Computed values

Na3LiBr4 in P-43m; PBE0@PBE; calculated min. direct gap: 6.132 eV
LaAlInN3 in No. 156, at the lattice parameters of YAlInN3; GW (G0W0@PBE); calculated min. direct gap: 0.794 eV